Computed values

Crystal; Symmetry; System; Functional; Remark; Substitution energy [eV]
MnGaGe; P4/nmm; Re substituting for Mn, 1 in 8; DFT-HSE06; doubtful: it includes the strain energy of another functional's geometry; 0.70